Computed values

[r2SCAN+rVV10] 3-atom Ru nucleus on H-terminated Si(111) (1 H per top Si), lowest-energy configuration found, surface reaction allowed (remark: this method missed its lab check; it reacts with the surface, and a lower structure may well be missing): binding energy per atom against isolated adatoms (positive if bound) = 1.15 eV, energy per atom relative to the bulk metal = 1.40 eV, binding energy per atom against free atoms (positive if bound) = 5.27 eV
[r2SCAN+rVV10] a 5-atom Mn cluster on bare TiN(100), lowest form found, unreacted with the surface (remark: this method missed its lab check): binding energy per atom against isolated adatoms (positive if bound) = 0.94 eV, energy to detach one atom as an isolated adatom = 1.29 eV, binding energy per atom against free atoms (positive if bound) = 2.55 eV, energy to split into adsorbed clusters of 3 and 2 atoms = 2.03 eV